Computed values

At the GGA-PBEsol level, Hf7V in P-6m2, #187 (keeping the Ti7V lattice) shows a calculated E_gap of 0.0 eV.

According to r2SCAN+D3(BJ), TlTaSe4 in P-6m2, #187 has a N(E) within ~0.2 eV of E_F of 0.804 states/eV per atom.

At the MACE-MPA-0 (machine-learned potential) level, CsPbSnCl5 in Fmmm, #69 shows an arithmetic mean of the Voigt and Reuss shear moduli of 5.38 GPa, a Young's modulus (Voigt–Reuss–Hill average) of 13.65 GPa, a ν_VRH of 0.268, a longitudinal sound velocity v_l (polycrystalline) of 2.074 km/s, a polycrystalline shear wave velocity of 1.167 km/s and an elastic-constant Debye temperature T_D of 120.0 K.

According to r2SCAN meta-GGA, Nb2CN in P4/mmm, #123 has a volume per atom of 11 Å³ per atom.

According to r2SCAN meta-GGA, Ca2Cu in Pnma, #62 has a N(E) within ~0.4 eV of E_F of 0.715 states/eV per atom.

According to r2SCAN meta-GGA, Ni4SiGe3 in Pm, #6 (under biaxial strain of +1% in the (001) plane) has a longest Ni bond length in the first coordination shell of 2.843 Å and a lattice strain perpendicular to the (001) planes of -1.074 %.

At the PBE+D3(BJ) level, Mo3ReS8 in Imm2 shows a ΔH_f of -0.9 eV/atom.

At the GGA-PBE level, LaScO3 (lanthanum scandate) in P3m1, #156 shows an average electron effective mass of 1.04 m₀.